First-principles data

Crystal; Space group; System; Method; Remark; Result; experiment
Bi₂O₃; #8; -; r2SCAN+rVV10; -; E_form -1.18 eV atom⁻¹; Bi2O3 (monoclinic, P21/c): formation enthalpy = -574 kJ/mol (298 K)
Ca3RuInP4; P21/m; -; r2SCAN; -; E_form -0.91 eV atom⁻¹; -
SmTaON₂; #62; -; HSE06; 4f levels left out; theoretical minimum direct band gap 1.82 eV; -
La₂TiAu₄O₂; #11; -; r2SCAN; -; volume per atom 19.1 Å³/atom; -
MnAu₄; #87; -; r2SCAN; -; "rigidity modulus 32 GPa; Young's modulus E 90 GPa"; -
BaMnCrO₆; #1; -; r2SCAN+U; the magnetic order is undecided; magnetization M 0.17 Bohr magnetons per atom; -
Zn₂InO₄; #227; -; r2SCAN; -; magnetization M 0.14 Bohr magnetons per atom; -
ScCoPd₂; #123; -; PBEsol; -; "volumetric mass density 9.11 g/cm3; decomposition energy (negative if stable) 148 meV atom⁻¹; total DOS at the Fermi energy 1.07 per eV per atom"; -
V₃Tc₃MnRu; #166; (325̄1) surface plane; r2SCAN+rVV10; -; surface energy per unit area 3.52 J/m²; -
MnTcO₃; #62; -; r2SCAN; -; E_form -1.77 eV atom⁻¹; -
MgMn₂MoO₆; #166; -; r2SCAN+U; -; E_form -2.13 eV atom⁻¹; -
VMnC; #129; double counting: fixed, bands: pbesol, kelvin: 600; PBEsol+DMFT at 600 K with a fixed double counting, paramagnetic; -; "Eg (DMFT, paramagnetic) 0.0 eV; largest screened local moment along one axis from paramagnetic DMFT 2.55 Bohr magnetons; maximum instantaneous local moment along a single axis (DMFT) 3.07 Bohr magnetons"; -